Calculated properties

r²SCAN predicts that h-BN-type ZnO (space group P63/mmc) has an ab-plane effective electron mass of 0.21 m_0 and an effective mass of electrons along the crystallographic c axis of 0.25 m_0. Experiment gives ZnO (P63mc) an electron mass of 0.28 m_e (single crystal, in the basal plane, bare mass, magnetic field parallel to c, cyclotron resonance). Experiment gives ZnO (wurtzite, P63mc) an electron mass of 0.28 m_e (along c, 300 K).